Simulation summary

Cu₂WO₅ (copper tungsten oxide) (C2/m) was studied in Boltzmann equation in r2SCAN+U, where its proportion of κ_lat due to intermode phonon tunnelling at 300 K (Boltzmann transport, r²SCAN+U) equals 24.27 % and its average phonon linewidth-to-frequency ratio at 300 K from the Boltzmann transport equation with r2SCAN+U equals 5.22 %.

Within r2SCAN with independent particles and HSE06's gap, at long wavelengths, In₄Se₃ (indium selenide) (Pnnm) is found to have a Δn(ω→0) in the IPA of 0.574 and a n(0) (IPA) of 3.51.